Simulation summary

Compound & System & Theory & Remark & Ir 4f7/2 core-level binding energy (CLBE, Fermi-level reference, aligned to one measured peak) [eV] & Ir 4f7/2 core-level shift with respect to the substrate line [eV] & ΔBE_initial(Ir 4f7/2) vs. substrate peak [eV] & Final-state term of ΔE$_B$(Ir 4f7/2) relative to the substrate peak [eV] \\
\hline
Ir(111) (clean surface) & surface Ir atom (bonded to 9 Ir, and to Cl of the adsorbate; level with the adsorbate-free surface's top heavy atom; one of 6 alike) beside reacted SOCl2 (split into OS (on Ir) and 2 × Cl (on Ir)), coverage 0.98 per nm² & r²SCAN ΔSCF on r²SCAN+rVV10 geometries & other products may be lower & 60.43 & -0.38 & -0.38 & 0.00 \\